{"compound": "bare Co(0001)", "system": "surface Co atom (bonded to 9 Co, and to Br of the adsorbate; 0.1 Å above the adsorbate-free surface's top heavy atom; one of 3 alike) beside reacted HBr (split into Br (on Co) and H (on Co)), coverage 1.19 per nm²", "method": "r²SCAN+rVV10", "remark": "other products may be lower", "shortest Co–Co bond length [Å]": 2.41, "longest Co–Co bond [Å]": 2.55, "Co(surface)-Br(adsorbate) bond distance [Å]": 2.47}